bare Mo(110) surface, reaction GaMe3 → C3H8Ga* + H* (by C-H scission; GaMe3 = trimethylgallium) at a full inhibitor layer of butanethiol (bound by BuSH → C4H9S* + ½ H2; 5.9 per nm²), 1.54 nm² of surface per supercell by rev-vdW-DF2//r²SCAN+rVV10 (remark: not checked against measurements; an unconfirmed saddle) → transition-state energy relative to the separated reactants 2.20 eV, ΔE‡ (from the adsorbed state) 2.55 eV, transition-state destabilization by the inhibitor (positive if raised), inhibited minus uninhibited surface at their respective best sites 3.40 eV
the reaction CHOH* → CH* + OH* on Si-terminated MnP-type RhSi(011) (axes b < a < c) by RPBE//rev-vdW-DF2 (remark: not checked against measurements) → reaction energy relative to isolated adsorbed species, without coadsorbate interactions -0.81 eV
aqueous-phase Si-O bond-breaking reaction between the H$_{2}$F$_{3}$⁻ anion and Si(OH)$_{3}$-OH, 3 additional explicit water molecules, 1 M etchant, associative mechanism by ωB97M-V/SMD//B3LYP-D4 (remark: this method missed its lab check; the change with temperature is unreliable) → activation free energy at 80 °C (largest rise from the reactants or any earlier minimum) 54.8 kJ/mol, common logarithm of the transition-state theory (TST) rate per bond per second in 1 molar etchant at 80 °C 4.8
dissociation of PH$_{2}$Br into PH$_{2}$ and Br in the gas phase by r²SCAN-D4//ωB97X-D3(BJ) (remark: not checked against measurements) → bond strength (BDE, 0 K) 2.69 eV
Al2 O3 (R-3c, #167), α-Al2O3 structure type, shear plane (01-12), shear direction [0-111], other σ$_{ij}$ = 0 by r²SCAN (remark: this method missed its lab check) → ideal shear strength (ISS) taken as the first peak in true stress 31.1 GPa, τ$_{ideal}$/G 0.161
amorphous In-Ga-Zn oxide (In:Ga:Zn = 1:3:2), In atom (neighbours O at 1.96, 2.08, 2.10 and 2.14 Å; nearest metal Ga at 3.14 Å; 2.45 Å from the defect) at an O vacancy (charge +2; the missing O was bonded to 1 In, 1 Ga and 2 Zn; nearest metals In at 2.4 Å, Zn at 2.5 Å, Zn at 2.8 Å, Ga at 3.0 Å and Ga at 3.3 Å) by r²SCAN ΔSCF (remark: not checked against measurements; a learned potential made the glass; without the cell's charged background, about 0.2 eV higher per unit of positive charge) → In 3d core-level shift (CLS) from the mean In binding energy in the pristine film 0.24 eV
low-density a-InGaZnO$_{4}$ (ρ = 5.53 g/cm³), Ga atom (with a share of the trapped electrons; neighbours O at 1.89, 1.89 and 1.91 Å; nearest metal In at 2.73 Å; 1.66 Å from the defect) at an O vacancy (charge 0; the missing O was bonded to 2 In and 1 Ga; nearest metals In at 1.5 Å, Ga at 1.7 Å, In at 2.5 Å, Zn at 3.2 Å and In at 3.5 Å) by r²SCAN ΔSCF (remark: not checked against measurements; a learned potential made the glass) → Ga 2p core-level shift (CLS) from the mean Ga binding energy in the pristine film -0.32 eV
gas-phase reaction TeCl(OMe) → TeCl + OMe by a collision-limit estimate on ωB97M-V//PBE0-D3(BJ) (remark: not checked against measurements; spin-orbit coupling is treated only roughly) → upper-limit estimate of log10(k$_{∞}$ / s⁻¹) at T = 200 °C -5.7, upper-limit estimate of log10(k$_{∞}$ / s⁻¹) at T = 300 °C -1.7, upper-limit estimate of log10(k$_{∞}$ / s⁻¹) at T = 400 °C 1.1
the reaction Al(CH3CH(CH2)CH3)Br* → Al(CH3CH(CH2)CH3)* + Br* on Al-terminated Al3Ta(110) by rev-vdW-DF2 → transition-state Al–Br bond length for the bond being broken 5.31 Å, rigid-slab imaginary frequency at the first-order saddle point, given as a positive number 17 cm^-1, q$_{Bader}$(ads) at the TS -0.53 e, ZPE(TS) − ZPE(reactant state) -0.01 eV
Al7 In1 N8 (Cm, #8), Pb substituting for In ($\mathrm{Pb_{In}}$), alloy with an ordered atomic arrangement by DD-RSH-CAM (remark: this method missed its lab check) → highest thermodynamically stable charge state 1 e, minimum stable charge state -1 e
P21/c Hf$_{0.5}$Zr$_{0.5}$O$_{2}$ with 18.8% of the cations replaced by Si, zero external stress, random alloy modelled by one Hf$_{13}$Zr$_{13}$Si$_{6}$O$_{64}$ SQS by HSE (remark: not checked against measurements) → direction-averaged optical permittivity 4.17
gas-phase reaction Fe(iPrCp)2 → Fe(iPrCp) + iPrCp by r²SCAN-D4//PBE0-D3(BJ) (remark: not checked against measurements; a ground state's spin is unsure) → enthalpy of bond dissociation at 298 K 451.2 kJ/mol